At the hybrid DFT (HSE06) level, B on Si's site next to Mg on Si's site in α-quartz SiO2 (space group P3221) (charge 0, spin 1/2, about C1 symmetry, nucleus: Si with 4 O at 1.57 to 1.66 Å, 4.27 Å from the atom with the most spin) (remark: the isotropic part lacks core polarization) shows a ²⁹Si HFC A$_{xx}$ (principal value of smallest magnitude) of -0.34 MHz, a ²⁹Si A-tensor principal component of second-largest magnitude of -0.35 MHz and a ²⁹Si principal hyperfine coupling constant of largest magnitude of -1.11 MHz. According to r2SCAN+rVV10, layered hexagonal Al$_{0.75}$Sc$_{0.25}$N, held flat, with Zr substituted on 12.5% of cation sites and 4.17% of cation sites left vacant for charge compensation (zero stress, one Al$_{28}$Sc$_{12}$Zr$_6$N$_{48}$ special quasirandom structure (SQS)) has an effective coordination of N atoms of 4.2 and an average first-shell bond length of N of 2.013 Å. According to r2SCAN+rVV10, monoclinic (P21/c) HfO$_2$ with La on 3.12% and Sc on 3.12% of cation sites and compensating vacancies on 1.56% of O sites (zero stress, one Hf$_{30}$LaScO$_{63}$ special quasirandom structure (SQS)) has an effective coordination of O atoms of 3.4 and an average first-shell bond length of O of 2.128 Å. At the ωB97M-V//ωB97X-D3(BJ) level, the gas-phase reaction Si(CH3)3(OCH3) + Si(O)(OSiH3)3 → Si(CH2)(CH3)2(OCH3) + Si(OH)(OSiH3)3 (second reactant: a molecular model of a non-bridging oxygen, which is an Si-O radical; surface modeled: silica) shows an Eckart transmission coefficient for the highest-energy transition state at 100 °C of 1, an Eckart transmission coefficient for the highest-energy transition state at 200 °C of 1, an Eckart transmission coefficient for the highest-energy transition state at 300 °C of 1 and an Eckart transmission coefficient for the highest-energy transition state at 400 °C of 1. At the harmonic transition-state theory on optB88-vdW//rev-vdW-DF2 level, the reaction MoO2(acac)2* + O* → MoO2(acac)* + CH3C(O)2CHC(CH3)O* on Mo(110) (acac: acetylacetonate) (remark: the same calculation in rev-vdW-DF2 missed its lab check on barriers; the saddle has no imaginary mode on a rigid slab) shows a common logarithm of the rate constant of the forward reaction in s⁻¹ per site, at 200 °C and unit coverages of -5.2, a common logarithm of the rate constant of the forward reaction in s⁻¹ per site, at 300 °C and unit coverages of -2.1, a common logarithm of the rate constant of the forward reaction in s⁻¹ per site, at 400 °C and unit coverages of 0.0 and a log10 of the reverse rate constant in s⁻¹ at 300 °C, per site at unit coverages of 0.4. According to r2SCAN ΔSCF on r2SCAN+rVV10 geometries, an O atom (bonded to C) of intact adsorbed CO on amorphous HfO$_2$ with 6.7 OH groups/nm² (surface coverage 0.84 nm⁻²) (remark: not checked against measurements; one small patch, and a learned potential made the glass) has an O 1s XPS shift due to initial-state effects, relative to C-bound O in CO vapor of 0.35 eV. At the r2SCAN+rVV10 level, the removal of one surface atom as InCl3(g) on HCl-treated amorphous InGaZnO$_4$ (bare before treatment, 6.0 HCl/nm² adsorbed) (1.16 nm² surface cell) (remark: not checked against measurements; a rebuilt layer, which a real surface needn't reach; an upper bound; one patch of a glass that a learned potential made) shows a ΔE$_{removal}$ at the most favorable site found, with any ligands drawn from the surface of 3.97 eV. According to DFT (r2SCAN), interstitial S in beta-Ga2O3 (space group C2/m) (in the lowest form on its migration path) (remark: a rival form or path lies close; not checked against measurements) has a minimum principal component of the elastic dipole tensor, charge state +2, Fermi level at the valence band maximum (positive for expansion) of 18.7 eV, an intermediate principal value of the elastic dipole tensor (positive = expansive) for charge state +2, Fermi level at the VBM of 26.4 eV and a largest elastic dipole eigenvalue at charge +2, Fermi energy at the valence-band maximum (positive if the lattice expands) of 28.0 eV. According to harmonic transition-state theory on r2SCAN+rVV10//rev-vdW-DF2, the reaction Ru(C6H6)(chd)* → Ru(chd)* + C6H6* on Ru(0001) precovered with 10.1 H per nm² (1.59 nm² cell, chd: 1,3-cyclohexadiene) (remark: the same calculation in rev-vdW-DF2 missed its lab check on clean surfaces' barriers; the search may have missed a lower arrangement of the layer; the path may rise further; only an estimate, as no saddle converged; may be too fast, as any rise to the separated fragments isn't counted) has a log10(k$_1$/s⁻¹), forward step, T = 200 °C of 3.9, a log10(k$_1$/s⁻¹), forward step, T = 300 °C of 5.3 and a log10(k$_1$/s⁻¹), forward step, T = 400 °C of 6.2. At the hybrid DFT (HSE06) level, Nb on Mo's site in free-standing monolayer MoS2 (2H) under 4% biaxial tension (remark: a lower bound, as the guest's own compounds aren't counted; not checked against measurements) shows a formation energy of the neutral defect under Mo-rich conditions, with μ_Nb referenced to bcc Nb of -0.97 eV and a formation energy of the neutral defect under S-rich conditions, with μ_Nb referenced to bcc Nb of -3.74 eV. At the LAK ΔSCF on r2SCAN geometries level, an O atom (of a hydroxyl; neighbours In at 2.20 Å (which has 6 O), In at 2.24 Å (6 O); H at 0.970 Å; 0.97 Å from the defect) at interstitial H (charge -1; as a hydroxyl; nearest metals In at 2.6 Å, In at 2.6 Å, In at 3.2 Å, Ga at 3.3 Å and Zn at 3.7 Å) in amorphous indium gallium zinc oxide with an atomic ratio of In:Ga:Zn = 3:1:1 (remark: a learned potential made the glass; metals trap two of the electrons, and in HSE06 such forms are almost never as stable as charge +1; without the cell's charged background, about 0.2 eV higher per unit of positive charge) shows an oxygen 1s core-level binding energy minus its mean value in the film without defects of 1.63 eV. At the PBEsol on r2SCAN+rVV10 geometries level, a free-standing (011) slab of polar orthorhombic (Pca21) ZrO$_2$ with 8 cation layers (polar axis c, with 1 × (O²⁻ added on the positive face and O²⁻ taken off on the negative face) per 38 Å² cell) (remark: not checked against measurements; includes the effect of the field from its faces' net charge; it may have no barrier to the lower form; rough, as the bare film leaves this phase; only metastable) shows a reaction energy per pair of charges placed on the surfaces, relative to the clean slab (negative if favourable) of 1.912 eV.